Computed values

## sphalerite ZnTe, H(i)-V(Te), charge +1, C2v symmetry
r2SCAN meta-GGA results
mean distance from H to 2 Zn neighbours (for the defect's H, 64-site cell, one k-point): 1.791 Å
net spin moment: 0 μB